Calculated properties

K2OsCl4Br2 [Imm2], at 2 GPa | DFT-PBEsol | distance from osmium to the furthest atom in its first coordination sphere 2.448 Å | relative volume change -8.609 %
YReOs2Si2 [Cmmm], at 4.5 GPa | DFT-PBE | distance from osmium to the furthest atom in its first coordination sphere 2.764 Å | relative volume change -1.991 %